Simulation summary

According to ωB97X-D3(BJ), the transition state of the gas-phase protolysis Pt(MeCp)(CH3)3 + HCl → Pt(MeCp)(CH3)2Cl + CH4 (step 1 of 2 along the singlet reaction coordinate) has a r(H–C) for the bond made in the reaction of 1.29 Å and a Mayer bond order of the new H–C bond made by the reaction of 0.51. According to ωB97X-D3(BJ), the product complex of the gas-phase protolysis Ru(EtCp)(dmpd) + HCl → Ru(EtCp)Cl + Hdmpd (singlet; Hdmpd: 2,4-dimethyl-1,3-pentadiene, dmpd: 2,4-dimethylpentadienyl) has a r(H–C) for the bond made in the reaction of 1.10 Å and a Mayer bond order of the new H–C bond made by the reaction of 0.95. At the ωB97X-D3(BJ) level, the transition state of the gas-phase reaction Hf(CH3O)(MeCp)2(CH3) + HOSiH2OSiH2OH → Hf(OSiH2OSiH2OH)(CH3O)(MeCp)2 + CH4 (singlet path; second reactant: a molecular model of a pair of neighbouring silanols; surface modeled: silica) shows a length of the developing hydrogen–carbon bond of 1.56 Å and a H–C Mayer bond order (forming bond) of 0.28. At the ωB97X-D3(BJ) level, the transition state of the gas-phase protolysis Co(CH2CHCH2)(CO)3 + HCl → CoCl(CO)3 + CH3CHCH2 (triplet path) shows a length of the developing hydrogen–carbon bond of 1.61 Å and a H–C Mayer bond order (forming bond) of 0.28. According to ωB97X-D3(BJ), the transition state of the gas-phase protolysis Pt(CH3)2(cod) + N2H4 → Pt(NH2NH)(CH3)(cod) + CH4 (singlet path; cod: 1,5-cyclooctadiene) has a length of the developing hydrogen–carbon bond of 1.42 Å and a H–C Mayer bond order (forming bond) of 0.49. According to ωB97X-D3(BJ), the transition state of the gas-phase protolysis NiCp2 + CH3OH → Ni(CH3O)Cp + CpH (triplet path) has a length of the developing hydrogen–carbon bond of 1.26 Å and a H–C Mayer bond order (forming bond) of 0.62. According to ωB97X-D3(BJ), the product complex of the gas-phase protolysis Pt(CH3)2(cod) + HCOOH → Pt(HCOO)(CH3)(cod) + CH4 (singlet; cod: 1,5-cyclooctadiene) has a r(H–C) for the bond made in the reaction of 1.10 Å and a Mayer bond order of the new H–C bond made by the reaction of 0.97. At the ωB97X-D3(BJ) level, the transition state of the gas-phase protolysis WH2Cp2 + HCl → WH2CpCl + CpH (singlet-state reaction) shows a length of the developing hydrogen–carbon bond of 1.13 Å and a H–C Mayer bond order (forming bond) of 0.82.